First-principles data

vacancy-compensated Zn-doped ZrO2 in the antipolar Pbca structure, 3.12% Zn on cation sites, 1.56% V_O on O sites, in-plane lattice fixed to the polar phase's (001) plane at 0% biaxial strain, most stable orientation of this phase, one Zr31ZnO63 special quasirandom structure
functional: PBEsol
remark: not checked against measurements
min(a_pc, b_pc, c_pc): 5.027 Å
intermediate pseudocubic lattice constant: 5.049 Å
longest pseudocubic axis: 5.251 Å

orthorhombic Sb2Se3 (Pnma), Ti on Sb's site, on the 4c site with 5 Se neighbours at a mean 2.84 Å, with the pure elements as reservoirs
functional: rev-vdW-DF2 with HSE06 band edges
remark: a lower state may be missing; not checked against measurements
defect formation energy with E_F halfway between the VBM and CBM: -1.95 eV
ground-state defect charge for E_F − E_V = E_g/2: 1 e

rock-salt MgO, C incorporated on the O sublattice, net spin moment: 0 μB for charge +4, 1 μB for charge +3
functional: r2SCAN
remark: it has rearranged away from the named sites; one charge is never the lowest (negative U); an unsure charge correction; such values missed their lab check
Franck–Condon relaxation energy in charge state +4 after a vertical transition from charge state +3: 2.01 eV
Huang–Rhys factor in charge state +4, starting from the geometry of charge state +3: 29
effective phonon frequency ħΩ for charge state +4 in the +4/+3 configuration coordinate diagram: 66 meV
Franck–Condon relaxation energy in charge state +3 after a vertical transition from charge state +4: 2.89 eV
Huang–Rhys factor in charge state +3, starting from the geometry of charge state +4: 56
effective phonon frequency ħΩ for charge state +3 in the +4/+3 configuration coordinate diagram: 48 meV

β-Ga2O3 (C2/m), Cd incorporated on the Ga sublattice, on Ga bonded to 6 O at 2.00 Å on average, magnetization 2 μB per cell at charge +1 and 1 μB per cell at charge 0
functional: HSE06
remark: the host also self-traps holes; such barriers missed their lab check, and real ones can be far lower
hole capture barrier E_b (classical, CCD, initial charge state q = 0): 0.00 eV
activation barrier for capture of a hole at charge 0, Marcus model: 0.01 eV

pristine Mo(110), gain peak (mostly the umbrella of CH3 bonded to three Mo) in the infrared difference spectrum (after less before, reacting groups only, field normal to the surface, 20 cm-1 line width) of the step GaMe3 → GaMe2* + Me*, A_cell = 1.1 nm²
functional: r²SCAN+rVV10
remark: such values missed their lab check in r2SCAN+rVV10; the product may have lower forms
vibrational frequency in the harmonic approximation: 1243 cm⁻¹

gaseous Fe(acac), name: (acetylacetonato)iron
functional: binary-encounter-Bethe (BEB) theory on G0W0 levels//ωB97X-D3(BJ)
remark: not checked against measurements; a ground state's spin is unsure
total electron-impact ionization cross section at 8 eV: 0.317 Å²
total electron-impact ionization cross section at 10 eV: 0.954 Å²
total electron-impact ionization cross section at 12 eV: 1.83 Å²
total electron-impact ionization cross section at 15 eV: 3.48 Å²
total electron-impact ionization cross section at 20 eV: 7.27 Å²
total electron-impact ionization cross section at 30 eV: 12.9 Å²

Al3GaP4 (P-43m), Rh incorporated on the Al sublattice, alloy with an ordered atomic arrangement
functional: r2SCAN
remark: this charge state isn't settled
Bader charge of the Rh atom in charge state 0: 0.06 e

the reaction SiCl3OCH(CH3)2* → CH3CH(CH3)O* + SiCl3* on Si/Ti-terminated C54-TiSi2(131) (axes a < b < c)
functional: r²SCAN+rVV10//rev-vdW-DF2
remark: not checked against measurements
Δ_rE for separately adsorbed species: -1.62 eV

unsupported (-111) nanosheet comprising 6 cationic layers of m-ZrO2 (P21/c), bare, doped with 1 La for Zr and 1 F for O per 44 Å² cell, dopants in the middle layers
functional: one-shot HSE06 on r²SCAN+rVV10 orbitals and geometries
remark: not checked against measurements
E_sol(La), hexagonal La2O3 and HF consumed, monoclinic ZrO2 and H2O released: 0.136 eV per La

anatase TiO2 (I41/amd), Cu on Ti's site, net spin 2 μB at charge -1 and 1 μB at charge -2
functional: HISS
remark: a lower electronic state was found; such values missed their lab check
photon energy of vertical emission on electron capture at charge -1, if radiative: 1.30 eV
vertical photoionisation energy for electron release from charge state -2: 3.77 eV

4H-SiC, Si vacancy complexed with P incorporated on the Si sublattice, Si_h–Si_k site pair, M(q = -1) = 2 μ_B, M(q = -2) = 1 μ_B
functional: r2SCAN
remark: such values missed their lab check
spectral width of the emission at T = 0 K (h⁺ capture, initial q = -2): 0.36 eV

near-interfacial V_Si center in a Si2N2O-on-Si(001) stack, 5.0 Å on the Si side of interface 2, site bonded to 4 Si atoms
functional: HSE06
remark: one site in one model; a nearby site is lower; a lower state of another sort isn't counted; the carrier is trapped on other atoms nearby; this method missed its lab check
U_eff = E(q+1) + E(q−1) − 2E(q) at q = -1: 0.46 eV

amorphous In-Ga-Zn oxide (In:Ga:Zn = 2:3:1), O atom (bonded to 1 In and 2 Ga; 2.89 Å from the defect) at an O vacancy holding one H (charge +1; as H on metal; the missing O was bonded to 1 In and 2 Ga; nearest metals Ga at 1.6 Å, In at 2.5 Å, Ga at 2.8 Å, Ga at 2.8 Å and In at 3.2 Å)
functional: r2SCAN
remark: not checked against measurements; a learned potential made the glass; includes a lasting rearrangement of the glass; without the cell's charged background, about 0.2 eV higher per unit of positive charge; with the core hole its sign may differ
O 1s binding energy shift without final-state effects, relative to the O average in the defect-free film: -0.03 eV
defect-induced initial-state shift in the O 1s binding energy of the same atom: 0.03 eV

a-InGaO (In:Ga = 2:1), mean spectrum of 8 random O atoms, pristine structure from quench run 3, 1 eV line broadening, absolute energy scale set by the measured peak of ZnO
functional: r²SCAN with half a core hole
remark: not checked against measurements; a learned potential made the glass
oxygen K-edge photoabsorption cross section at peak 1 of 3: 1.01 Mb
maximum cross-section σ_max of O K-edge absorption peak 2 of 3: 0.76 Mb
O K-edge XAS peak height (absolute cross section, 3rd of 3 peaks): 0.90 Mb

monolayer CdCl2 on monolayer HfSe2 (parallel, AbC BcA stacking), registry given bottom first, anions in caps, strained to a shared lattice constant a
functional: HSE06-D3(BJ) on r²SCAN+rVV10 geometries
remark: not checked against measurements; sensitive to the layer spacing, which this method didn't relax
relative stacking energy (AbC AbC taken as zero): 11.76 meV per unit cell

α-Al2O3 (R-3c), La incorporated on the Al sublattice complexed with F incorporated on the O sublattice, charge 0, spin 1/2, about C1 symmetry, nucleus: O with 4 Al at 1.87 to 2.01 Å, 2.01 Å from the atom with the most spin
functional: HSE06
remark: this charge is never the stable one
¹⁷O HFC principal value A_ii (lowest in magnitude): -41.1 MHz
¹⁷O HFC principal value A_ii (second largest in magnitude): -41.3 MHz
principal component of A(¹⁷O) with the largest absolute value: -54.5 MHz
core-polarisation term of the isotropic ¹⁷O HFCC: 2.54 MHz

β-Si3N4(0001) with 6.0 OH and 6.0 NH per nm², etch step (*N)2Si(OH)2 + H2O(g) → (*N)Si(OH)3 + *NH (H2O breaking the Si-N back bond; once the site has reacted with 1 H2O; the site also has a dative bond to *NH2), 1.50 nm² cell
functional: HSE06-D3(BJ)//r²SCAN+rVV10 with a CCSD(T) cluster correction
remark: r2SCAN+rVV10 missed its lab check on barriers; a higher saddle may lie on the way; includes the relief of any strain from the step before; the surface is metastable, as it has a lower form
barrier height ΔE‡ above the adsorbed pre-reaction complex: 1.33 eV
ΔE‡ measured from the separated reactants: 0.64 eV

interstitial Sc in organosilicate glass (SiCOH) with a CH3/Si ratio of 2/3, charge state q = 0, lowest-energy site per supercell, averaged over supercells
functional: r2SCAN
remark: not checked against measurements; the glass is a bond-switching model
formation energy in the Sc-rich limit (bulk Sc reference): 1.03 eV
E_sol vs. isolated Sc atom: -2.98 eV

Sb interstitial in a-Ta50Si20N30, inserted into the largest voids, then relaxed, average over sites
functional: RPBE on r²SCAN geometries
remark: the same calculation in r2SCAN missed its lab check; a learned potential made the glass; other atoms move most in some hops; single hops understate the barrier to diffusion
lowest hopping barrier (single jump): 1.74 eV

hydroxylated wurtzite ZnO(0001), with 5.6 bridging OH per nm², surface Zn atom (bonded to 4 O; 1.3 Å below the adsorbate-free surface's top heavy atom; one of 2 alike) beside the adsorbed product of the step O-H* + ZnMe2 → O-ZnMe* + CH4, coverage 0.92 per nm²
functional: HSE06 ΔSCF on r²SCAN+rVV10 geometries
remark: its lab check passed, but had no case like this; the slab has an unscreened polarization field; the slab's own field lowers the top's lines by roughly 0.2 eV against the substrate's; its calibration, in a metal, may not carry over; the product may have lower forms
Zn 2p3/2 binding energy (referenced to the vacuum level of the adsorbate-free surface, calibrated to one measured line): 1024.51 eV

TaN(001)/a-SiO2/TaN(001) stack with 4.0 excess O nm⁻² and an interstitial H, N = 8.0×10¹³ cm⁻², inside the electrode at 3.2 Å from interface 1
functional: PBEsol
remark: one site in one model; only its sign was checked against measurements
shift in electron barrier height (positive if the EWF increases): -0.06 eV

amorphous La2Si2O7, one Ne atom, at one cell's bottleneck, in a ring of 2 La, 3 Si and 5 O atoms, centred 0.88 Å from the nearest atom of the undisturbed glass, closest contact Ne to Si 2.48 Å
functional: rev-vdW-DF2 on r²SCAN+rVV10 geometries
remark: not checked against measurements; a learned potential made the glass; bonds of the glass change
E_a for permeation (highest transition state on the easiest route through the glass vs. the free gas): 1.55 eV
E_TS − E_min for diffusion (TS: highest point of the easiest path through the glass, min: lowest-energy site): 1.55 eV

o-HfO2 (Pca2_1), Sc incorporated on the Hf sublattice complexed with C incorporated on the O sublattice, defect charge +3, O site with CN = 3, C1 point symmetry
functional: PBEsol at r²SCAN's lattice
average C–O bond length over 2 bonds to the defect C: 1.321 Å

pristine (110) face of NiAl, ordered monolayer of the thiol C6HF5S (R-SH → RS* + ½ H2, R = pentafluorophenyl), molecular coverage 4.33 nm⁻², 2 per periodic cell
functional: rev-vdW-DF2
remark: this kind of calculation missed its lab check; such tilts were far too large
mean polar angle of the tail axes w.r.t. the surface normal: 3.5 degrees

rhombohedral AlLaO3 (R-3c), N incorporated on the O sublattice complexed with Ca incorporated on the La sublattice, charge-state-specific ground-state geometry
functional: DD-r²SCAN
remark: rough, as the host's stress is far from linear; depends on the cell's size; not checked against measurements
lowest principal value of the elastic dipole tensor for q = +4, E_F = E_VBM (positive = expansive): 1.2 eV
P_2 (principal elastic dipole components ordered P_1 ≤ P_2 ≤ P_3, positive = expansive), q = +4, E_F = E_VBM: 15.8 eV
highest elastic dipole principal value for the defect with charge +4, Fermi level at the top of the valence band (expansion positive): 31.4 eV

a-GaZnO (Ga:Zn = 1:1), Zn atom (bonded to 4 O; 2.79 Å from the defect) at interstitial H (charge +1; as a hydroxyl; nearest metals Ga at 2.4 Å, Ga at 2.5 Å, Zn at 2.8 Å, Zn at 2.8 Å and Ga at 3.0 Å)
functional: LAK on r²SCAN geometries
remark: such values missed their lab check; a learned potential made the glass
⁶⁷Zn quadrupolar coupling constant C_Q: 24.0 MHz

a single Ta adatom on bare Ge(100), with buckled dimers (p(2×2)), including any reaction with the surface
functional: rev-vdW-DF2
remark: the same calculation in r2SCAN+rVV10 missed its lab check; may include a change of the surface itself; an atom lies within the surface; it reacts with the surface, and a lower structure may well be missing
adatom adsorption energy vs. free atom, sign chosen so that positive means bound: 7.32 eV

reaction Al(C2H5)(Cp)* → Al(C2H5)* + (Cp)* on Al-terminated Ni2Al3(10-11)
functional: r²SCAN+rVV10//rev-vdW-DF2
remark: the same calculation in rev-vdW-DF2 missed its lab check; an adsorbate's ring lies on the surface, and has nearly left its metal; the saddle has no imaginary mode on a rigid slab
energy barrier for the surface reaction from the adsorbed initial state: 0.06 eV

rocksalt MgO with 8 Mg replaced by Be in a supercell of 16 formula units, most favorable arrangement found, no external stress
functional: LDA
remark: not checked against measurements; the rock-salt cell is probably only metastable; the rock-salt cell is far from its ideal form
energy ΔE relative to a phase-separated mixture of 0.5 MgO (B1) and 0.5 BeO (B4): 309.2 meV per formula unit

a CuInP2S6-type monolayer of AgSbP2Se6, in a form with no polar shift, on the polar form's lattice
functional: r²SCAN+rVV10
remark: not checked against measurements; it has no polar well
ΔE relative to the polar state: 0.0 meV per 10-atom cell

GaAs (F-43m), ordered alloy with Sb on 1 of 8 As sites, neutral Ga8As7Sb supercell, space group F-43m, uniaxial tension along [111], all other stress components relaxed
functional: r2SCAN
strain energy at 15% tensile strain: 167.5 meV atom⁻¹
strain energy at 16.2% tensile strain: 189.2 meV atom⁻¹
strain energy at 17.5% tensile strain: 210.2 meV atom⁻¹

second intermediate in the aqueous cleavage of the Si-H bond of Si(OSiH3)3-H (a cluster model of silicon's native oxide) by OH⁻, 3 further explicit waters, etchant at 1 mol/L, associative path; at this point: with the bond broken and a new group on the center
functional: B3LYP-D4/C-PCM
Si-H bond distance (bond to the leaving group): 3.427 Å